Computed values

MgCuAs(10-10) slab (P6_3mc), film thickness 14.2 Å
functional: BEEF-vdW
remark: doubtful: it includes the strain energy of another functional's geometry
surface energy: 0.95 J m-2

Heusler Co2MnGa (Fm-3m), rhenium replacing manganese, Re doping level: 12.5%
functional: r²SCAN
unit-cell parameter a: 5.703 Å
doped-site bond distance d_avg, averaged over the 8 nearest neighbours: 2.444 Å
volumetric strain based on volume per atom: 1.397 %

MnFe6Ga (P-6m2), neutral Ga-on-Fe antisite (site 2 of 2), 24-atom cell
functional: r²SCAN
average outward movement of the atoms coordinating the defect site: 0.015 Å
displacement d_max of the most displaced host atom: 0.079 Å

RbNiC2N2Cl (I4/mmm)
functional: PBEsol
highest spin magnetic moment among all atomic sites: 1.467 μB

AgCu3Ni2Sn2 (R-3m)
functional: LDA
remark: doubtful: it includes the strain energy of another functional's geometry
formation enthalpy: 0.02 eV/atom

BaC2 (C2/c)
functional: PET-OMat-S+D3(BJ) (machine-learned potential)
volume per atom: 23.3 Å3/atom

Ti3Rh4Au (R-3m), (10-10) surface, 6.3 Å film
functional: r²SCAN
WF: 4.08 eV

Ag2InSe2S(010) slab (Cc), film thickness 18.7 Å
functional: SCAN+rVV10
remark: doubtful: it includes the strain energy of another functional's geometry
surface energy: 0.50 J m-2

MgHf2Ir3(101) slab (P4/mmm), film thickness 9.0 Å
functional: r²SCAN
average DOS within approximately ±0.2 eV of the Fermi level: 0.434 states/eV per atom

HfZrAg (P4/nmm)
functional: r2SCAN+rVV10+SOC
average DOS within approximately ±0.2 eV of the Fermi level: 0.945 states/eV per atom

BaOs4Sb12 skutterudite, neutral antimony-site vacancy, 34-site supercell
functional: r²SCAN
average outward movement of the atoms coordinating the defect site: 0.199 Å
displacement d_max of the most displaced host atom: 0.270 Å

Pt5Cu(100) slab (C2/m), film thickness 11.6 Å
functional: MEAM (force field)
surface energy: 2.17 J m-2

Cs3MgH5 (I4/mcm), antimony replacing magnesium, substitution level 1/4
functional: SevenNet-l3i5 (machine-learned potential)
ΔE_sub: 0.93 eV

Co6ZrSi4 (P-6m2), neutral silicon-site vacancy (9-fold site), 33-site supercell
functional: HSE06
average DOS within approximately ±0.4 eV of the Fermi level: 0.289 states/eV per atom

Cs2NiH4(100) slab (I4/mmm), film thickness 9.1 Å
functional: HSEsol
VBM depth below vacuum: 4.16 eV

RaAgSF(100) slab (P4/nmm), film thickness 4.3 Å
functional: PBEsol
electron affinity χ: 2.83 eV

Zr6RhAl2 (P-62m), neutral zirconium-on-aluminum antisite, supercell size: 27 atoms, reference: pure elements
functional: r²SCAN
energy of formation: 1.36 eV

Nb2Ni3Si (R-3m), neutral Nb vacancy, 24-atom cell, from the pure elements
functional: r²SCAN
energy of formation: 2.13 eV

Sn2GeSe3(11-20) slab (P3m1), film thickness 4.1 Å
functional: HSE06
VBM depth below vacuum: 5.14 eV

Y4IrSi7 (Cmmm), close pair
functional: HSE03
average DOS within approximately ±0.4 eV of the Fermi level: 0.368 states/eV per atom

La4ZrSc3Bi2Sb2 (C2)
functional: HSE06
calculated electronic band gap: 0.00 eV

Ru6NiAl7 (R-3), germanium replacing aluminum (next to 1 Ni and 7 Ru), substitution level 1/14
functional: r2SCAN+SOC
average DOS within approximately ±0.4 eV of the Fermi level: 0.592 states/eV per atom

L12 TiIr3(311) slab (Pm-3m), film thickness 6.9 Å
functional: r²SCAN
WF: 4.56 eV

monoclinic V6C5 (C2/m)
functional: LDA
average DOS within approximately ±0.4 eV of the Fermi level: 0.475 states/eV per atom

CuAg3N4C4O4 (P-1)
functional: rev-vdW-DF2
strong-absorption edge at α = 10 × 10⁴ cm⁻¹: 2.753 eV
optical reflectance for 589 nm light: 19.43 %
RI at 589 nm: 2.577
optical constant k at λ = 589 nm: 0.022
RI at 193 nm: 1.284
optical constant k at λ = 193 nm: 1.167

La2NiGeO6 (C2/m), neutral lanthanum-site vacancy, 30-site supercell
functional: r²SCAN
remark: not the ground state
total spin magnetic moment of the cell: 3 μB
highest spin magnetic moment among all atomic sites: 1.010 μB

CaZr2Zn6 (P6/mmm), neutral Zn vacancy, 27-atom cell, from the pure elements
functional: LDA
remark: doubtful: it includes the strain energy of another functional's geometry
energy of formation: 1.87 eV

GaAl6P4As3 (R3m)
functional: HSE06
calculated largest gap near EF: 2.034 eV
calculated gap between the highest occupied and lowest unoccupied levels: 2.034 eV

BiGaSnTe (R3m), neutral gallium-on-bismuth antisite, 28-site supercell
functional: r2SCAN+D3(BJ)
average outward movement of the atoms coordinating the defect site: 0.030 Å
displacement d_max of the most displaced host atom: 0.066 Å

Sc2AuAl3 (P63/mmc)
functional: r2SCAN+SOC
remark: doubtful: it includes the strain energy of another functional's geometry
formation enthalpy: -0.69 eV/atom

SrLaAu3(001) slab (Cmcm), film thickness 4.6 Å
functional: r²SCAN
average DOS within approximately ±0.2 eV of the Fermi level: 0.673 states/eV per atom

Y2CuNi3Ge4 (P-4m2)
functional: r²SCAN
average DOS within approximately ±0.4 eV of the Fermi level: 0.422 states/eV per atom